TASK on r2SCAN geometries gives ZnSe (F-43m) with As on 6.25% of the Se sites (1.4×10²¹ cm⁻³) (periodic array of neutral dopants, at the undoped r2SCAN lattice, no spin-orbit coupling) (remark: the same calculation in HSE06 missed its lab check; the mass is rough, as the band is strongly mixed) an optical effective mass of the holes of 0.704 m_e and a unscreened plasma energy of 1.64 eV.
HSE06 on r2SCAN geometries gives Ge-doped BP (F-43m, 6.7×10²⁰ cm⁻³, 1.56% of P sites substituted) (periodic neutral impurities, r2SCAN lattice of the undoped host, spin-orbit coupling neglected) (remark: this method missed its lab check) an optical effective mass of the holes of 0.421 m_e and a unscreened plasma energy of 1.48 eV.
TASK on r2SCAN geometries gives Ge-doped GaP (F-43m, 3.9×10²⁰ cm⁻³, 1.56% of P sites substituted) (periodic neutral impurities, r2SCAN lattice of the undoped host, spin-orbit coupling neglected) (remark: the same calculation in HSE06 missed its lab check; the mass is rough, as the band is strongly mixed) an optical effective mass of the holes of 0.487 m_e and a unscreened plasma energy of 1.05 eV.